## Cl atom loss from gaseous IrOCl4 to form IrOCl3
ωB97M-V//ωB97X-D3(BJ) results
remark: not checked against measurements
BDE(0 K): 1.30 eV

## fluorine–antimony neutral-atom pair in isolation, lowest electronic state found, classical scattering, repulsive part of the potential, vs. center-of-mass energy
scalar-relativistic ωB97M-V results
remark: not checked against measurements
diffusion cross section at 100 eV: 3.25 Å²
diffusion cross section at 300 eV: 1.96 Å²
diffusion cross section at 1000 eV: 0.958 Å²
diffusion cross section at 3000 eV: 0.445 Å²

## H interstitial near the interfaces of a HfO2/SiO2/Si(110) gate stack, 2.7 Å into the amorphous SiO2 from interface 4, the lower (110) face of Si against SiO2, bonded to 1 O at charge +1, bonded to 1 H at charge -1, Fermi level at the VBM of Si, against H2 molecules
r2SCAN results
remark: one site in one model; the defect moves or rebonds away from this site; not checked against measurements
ΔH_f (q = 0): 1.06 eV
ΔH_f (q = -1): 1.64 eV

## TiO2 in the rutile structure with Ga on 1 of the Ti sites and H on 1 of the interstitial sites in 16 formula units, most stable configuration found, fully relaxed cell, P1 symmetry, parent rutile axes a ≤ b, monodomain response at 0 K and fixed strain
LDA results
remark: the same calculation in r2SCAN+rVV10 missed its lab check; the rutile cell can't hold a distortion that may lower it; functionals disagree over twofold along one direction; undoped rutile TiO2 comes out much too soft
minimum principal static relative permittivity: 108
intermediate principal component of the diagonalized static dielectric tensor: 135
maximum static dielectric eigenvalue ε_max: 231